DFT results

Within RPBE on r²SCAN geometries, In impurity in ZrSi2 in Cmcm, No. 63 (chemical potentials bounded by the elemental phases or spontaneous vacancy formation, competing compounds not considered) (remark: not checked against measurements) is found to have an activation energy for interstitial diffusion at equilibrium under Zr-rich conditions, referenced to the most stable site of 5.55 eV and an activation energy for interstitial diffusion at equilibrium under Si-rich conditions, referenced to the most stable site of 4.72 eV.